First-principles data

* a-InGaZnO4 obtained at a quenching rate of 3 K ps⁻¹, O atom (bonded to 1 Ga and 2 Zn at 1.83 to 1.95 Å) (the lower in coupling of 2 such), non-defective cell, melt-quench realization 2: r2SCAN with semicore states (remark: such values missed their lab check; a learned potential made the glass) C_Q(¹⁷O) 4.77 MHz